Computed values

## the reaction cyclo[CH(CH2CH3)CH2CH2CH2CH2CH2]* → cyclo[C(CH2CH3)CH2CH2CH2CH2CH2]* + H* on Mo(321)
harmonic transition-state theory on RPBE//rev-vdW-DF2 results
log10 kb (s⁻¹ per site, unit coverages) at 300 °C: 2.1
log10 γ at 300 °C, γ = reaction probability per gas-surface collision: -14.7

## interstitial H near the interface of pseudomorphic Al0.25Ga0.75N on GaN(0001), 2.5 Å into the GaN from interface 2, the N face, (000-1), of GaN against Al0.25Ga0.75N, bonded to 1 N at charge +1, bonded to 3 Ga at charge -1
HISS results
remark: one site in one model; a metastable level in HSE06; the same calculation in HSE06 missed its lab check
E(0/-1) − EV, with EV of GaN: 2.39 eV

## clean NiAl(110), F atom (bonded to 2 Al of the surface) of reacted WF6 (split into F5W (on Al and Ni) and F (on Al)), θ = 1.08 nm⁻²
RPBE ΔSCF on r²SCAN+rVV10 geometries results
remark: not checked against measurements; other products may be lower
F 1s binding energy plus the adsorbate-free surface's work function minus the 1s binding energy of F bonded to W in gaseous WF₆: -3.67 eV

## alpha-Al₂O₃ [R3̄c], vacancy-fluorine pair (Vac_O–F_O), charge 0, spin 1/2, about C1 symmetry, nucleus: Al with 4 O at 1.84 to 1.97 Å and 1 F at 2.07 Å, 2.62 Å from the atom with the most spin
HSE results
remark: the sign means little, as η is near 1
quadrupole coupling constant CQ(²⁷Al): -11.2 MHz
η: 0.92

## Si(001)-(2×1) slab with the remaining surface sites passivated by hydrogen, band of the symmetric Si-H stretch of SiH3 bonded to Ge (one mode per cell) at the reacting site after the step SiH4(g) → SiH3* + H* (at the two atoms of one dimer (bare Ge and bare Ge)), 2.4 nm² surface cell
rev-vdW-DF2 results
remark: the product may have lower forms
band position (harmonic approximation): 2130 1/cm

## AlN [P6₃mc], (101̄0) cleavage through a layer of substitutional Y on Al sites, wurtzite, 1.62 Y atoms/nm² (1 per 4 primitive surface cells), charge-neutral supercell, cleaved across an interlayer spacing of 1.79 Å, both faces terminated by Al and N
r²SCAN results
decohesion energy for complete rigid separation: 5.646 J m-2

## monoclinic HfO2 [P21/c], interstitial H, charge 0, spin 1/2, about C1 symmetry, nucleus: O with 3 Hf at 2.05 to 2.14 Å and 1 H at 2.18 Å, 2.18 Å from the atom with the most spin
r²SCAN on HSE06 geometries results
remark: this charge is never the stable one; in a test radical the isotropic part was over 25% off the all-electron value
isotropic ¹⁷O hyperfine constant A_iso: -18.5 MHz
uniaxial hyperfine constant b of the oxygen-17 nucleus (A∥ = a + 2b): -4.80 MHz

## the transition state of the gas-phase ligand exchange Nb((CH3)3CN)(N(CH3)2)3 + AlH3 → NbH((CH3)3CN)(N(CH3)2)2 + AlH2(N(CH3)2), singlet path, step 2 of 2
ωB97X-D3(BJ) results
r(Al–N) for the bond made in the reaction: 1.92 Å
Mayer bond order of the new Al–N bond made by the reaction: 0.70

## beta-Si3N4 [P63/m], Hg on Si's site, net spin 1 μB at charge -1 and 0 μB at charge -2
HSE results
remark: from an extrapolated curve; such barriers missed their lab check, and real ones can be far lower
classical hole capture barrier at charge -2 from the configuration coordinate diagram: 0.53 eV

## SiF₃CH₃/C49-TiSi₂(021) (Si-terminated, a < c < b)
rev-vdW-DF2 results
d(C–H) in the adsorbate: 1.10 Å
d(C–Si) in the adsorbate: 1.83 Å
longest intra-adsorbate Si-F bond length: 1.60 Å

## ZrHfO₄ [Cmmm], titanium substitutional on zirconium (Ti_Zr)
r²SCAN with HSE06 band edges results
remark: less sure for a partly filled d or f shell; the carriers may be the host's own; a charge may not be stable; the host's gap may be too narrow; this method missed its lab check
(-1/-2) charge transition level above the VBM: 4.91 eV
(-1/-2) charge transition level below the CBM: 0.39 eV

## sulfur–vanadium neutral-atom pair in isolation, head-on impact, CM-frame energies, lowest electronic state obtained
scalar-relativistic MP2 results
remark: not checked against measurements; less sure, as one determinant describes the pair poorly
r_min(E = 30 eV): 1.166 Å